{"formula": "Co-Cu compound CoCu", "sg": "R-3m", "case": "(10-11)-oriented surface, t_film = 8.5 Å", "xc": "DFT-PBEsol", "work function [eV]": 4.86}
{"formula": "Ca4PtAu", "sg": "C2/c", "case": "(001) surface, 10.9 Å film", "xc": "DFT-PBEsol", "work function [eV]": 2.96}
{"formula": "YAuSi", "case": "(001) film, about 12 Å thick (on the ordered crystal's own axes), with La for the outermost Y", "xc": "DFT-PBEsol", "work function [eV]": 2.60}
{"formula": "copper gallium germanide (CuGaGe)", "sg": "F-43m", "case": "(110)-oriented surface, t_film = 4.1 Å", "xc": "DFT-HSE06", "work function [eV]": 4.48}
{"formula": "vanadium tungsten tantalum carbide (VWTaC3)", "sg": "P3m1", "case": "(11-20)-oriented surface, t_film = 6.1 Å", "xc": "SG4", "work function [eV]": 4.28}
{"formula": "yttrium scandium oxide (YScO2)", "sg": "R-3m", "case": "(11-20)-oriented surface, t_film = 10.6 Å", "xc": "r2SCAN+D3(BJ)-ATM", "work function [eV]": 2.49}
{"formula": "MgPd2Sb", "sg": "Fm-3m", "case": "(110) surface, 11.4 Å film", "xc": "r2SCAN+SOC", "work function [eV]": 4.29}
{"formula": "Mn-Co compound MnCo", "sg": "Pmma", "case": "(100)-oriented surface, t_film = 5.8 Å", "xc": "DFT (LDA)", "remark": "doubtful", "work function [eV]": 5.53}
{"formula": "Nb-Co compound Nb2Co", "sg": "I4/mcm", "case": "(101)-oriented surface, t_film = 9.6 Å", "xc": "DFT-HSE06", "work function [eV]": 4.02}
{"formula": "TaTe5", "sg": "Cmcm", "case": "sheet, 2 layers", "xc": "r2SCAN+D3(BJ)", "remark": "doubtful", "work function [eV]": 4.15}
{"formula": "Mo-Ni compound MoNi2", "sg": "I4/mmm", "case": "(001)-oriented surface, t_film = 5.4 Å", "xc": "DFT-r2SCAN", "work function [eV]": 3.99}
{"formula": "tetragonal GeP", "sg": "I4mm", "case": "(110)-oriented surface, t_film = 7.5 Å", "xc": "DFT-HSE06", "work function [eV]": 4.71}
{"formula": "niobium titanium selenide (Nb2TiSe6)", "case": "As_Se (next to 1 Nb and 2 Ti) in a sheet, 1 in every 18 substituted", "xc": "vdW-DF-C09", "work function [eV]": 5.14}
{"formula": "Co-Pd compound CoPd2", "sg": "Immm", "case": "(001)-oriented surface, t_film = 4.0 Å", "xc": "DFT-r2SCAN", "work function [eV]": 4.39}
{"formula": "chromium platinum boride (Cr2Pt6B)", "case": "film, in (111) orientation,, ~14 Å thick, indexed on the ordered crystal's axes, outermost Cr replaced by V", "xc": "DFT-r2SCAN", "work function [eV]": 5.50}
{"formula": "Au3In3BiSb2", "sg": "P3m1", "case": "(11-20) surface, 6.9 Å film", "xc": "DFT-r2SCAN", "work function [eV]": 4.32}
{"formula": "Sb3Se4", "sg": "R-3m", "case": "freestanding sheet, N = 2 layers", "xc": "HSE06+D3(BJ)", "remark": "doubtful", "work function [eV]": 4.50}
{"formula": "Ti-Cu-Ga compound TiCu2Ga", "sg": "Fm-3m", "case": "(110)-oriented surface, t_film = 6.3 Å", "xc": "DFT-HSE06", "work function [eV]": 4.63}
{"formula": "ScAgZn2", "sg": "Fm-3m", "case": "(110) surface, 4.5 Å film", "xc": "HSE12s", "work function [eV]": 3.93}
{"formula": "CaPdCuGa", "sg": "R3m", "case": "(11-20) surface, 12.8 Å film", "xc": "DFT-HSE06", "work function [eV]": 3.74}
{"formula": "Ag-Al compound Ag8Al", "sg": "I4/mmm", "case": "(100)-oriented surface, t_film = 17.1 Å", "xc": "DFT-PBEsol", "work function [eV]": 4.27}
{"formula": "Sr-Mg-Zn compound SrMgZn", "sg": "P-6m2", "case": "(11-20)-oriented surface, t_film = 9.6 Å", "xc": "DFT-r2SCAN", "work function [eV]": 3.09}
{"formula": "SnAsTe3", "case": "Al_As in a sheet, 1 in every 7 substituted", "xc": "DFT-PBEsol", "work function [eV]": 4.88}
{"formula": "TaMoS2Se2", "sg": "P2/m", "case": "sheet, 1 layer", "xc": "r2SCAN+SOC", "remark": "doubtful", "work function [eV]": 5.96}